r2SCAN meta-GGA predicts that a (11-20) film of Rb2K2BeAs2 (about 8 Å thick (on the ordered crystal's own axes), with Zn for the outermost Be) has a calculated energy gap of 0.59 eV. vdW-DF2 predicts that a Sb dopant on a Sn site in Na2 S6 Sn2 Zn1 (Fdd2) (1 in 8) (remark: doubtful) has a total spin magnetic moment of the cell of 0.494 Bohr magnetons and a highest spin magnetic moment among all atomic sites of 0.113 Bohr magnetons. r2SCAN meta-GGA predicts that a neutral Co vacancy (next to 12 Ni) in Co3Ni7 (C2/m) (30-atom cell, Ni-rich) has a formation energy of 1.40 eV. r2SCAN meta-GGA predicts that a two-dimensional crystal of As2 Cu1 Se1 (P3m1) (1 layer) (remark: doubtful) has an electron work function of 4.38 eV. r2SCAN meta-GGA predicts that a neutral Ag-site vacancy in Ag6 F8 Sr1 (R3̄) (30-atom cell) has a calculated widest gap in the density of states around E_F of 1.227 eV and a calculated energy gap between occupied and unoccupied states of 0.000 eV. SevenNet-0 (machine-learned potential) predicts that Cs2PdS2 (Immm) has an E_form of -0.84 eV per atom. DFT (PBEsol) gives Cd1 Ga2 Mg5 (Amm2) a density ρ of 3.838 g/cc, a mean nearest-neighbour distance of 2.847 Å, a unit-cell parameter a of 8.827 Å, a cell parameter along the b axis of 3.215 Å, a unit-cell parameter c of 11.38 Å and an average distance between Mg and its 12 nearest neighbours of 3.095 Å. HSE06 hybrid DFT predicts that the (010) face of C1 Ge3 Si3 Sn1 (Amm2) (8.2 Å film) has a density of states N(E) averaged over approximately E_F ± 0.2 eV of 0.297 states/eV per atom. HSE06 hybrid DFT gives an Ag dopant on a Sn site in ilmenite cadmium metastannate (25% Ag) a calculated widest gap in the density of states around E_F of 1.484 eV, a calculated energy gap between occupied and unoccupied states of 1.484 eV, a total spin magnetic moment of the cell of 1 Bohr magnetons and a highest spin magnetic moment among all atomic sites of 0.305 Bohr magnetons. In the lab, undoped CdSnO3 (ilmenite, R-3) shows a band gap of 3.07 eV. r2SCAN meta-GGA predicts that a Mg dopant on a Nb site in C15 NbCr₂ (Fd3̄m) (1 in 8) has a density of states N(E) averaged over approximately E_F ± 0.4 eV of 0.777 states/eV per atom. r2SCAN meta-GGA predicts that the (100) face of Sb1 Te1 U1 (P4/nmm) (8.5 Å film) has an electron work function of 4.27 eV. BEEF-vdW predicts that an Y dopant on a Ca site in Ca1 Mg1 Sn6 (P4/mmm) (1 in 4) has a density of states N(E) averaged over approximately E_F ± 0.4 eV of 0.483 states/eV per atom. DFT-LDA gives Pb substituting for Al in AlB2As3 (I-4m2) (1 in 9) a calculated energy gap between occupied and unoccupied states of 0.000 eV and a calculated widest gap in the density of states around E_F of 0.298 eV. WC predicts that a Re dopant on a Ga site (site 2 of 2) in monoclinic gallium(III) sulfide (1 in 12) has a calculated widest gap in the density of states around E_F of 0.604 eV and a calculated energy gap between occupied and unoccupied states of 0.604 eV. Experiment gives undoped Ga2S3 (Cc) a band gap of 2.8 eV. HSE06 hybrid DFT gives Ti3Sn2N5 (C2/m) (remark: doubtful: it includes the strain energy of another functional's geometry) an E_form of -0.60 eV per atom. vdW-DF-cx gives a sheet of NaTaBr6 (C2/m) (1 layer) a hole eff. mass (directional harmonic avg.) of 2.202 m0.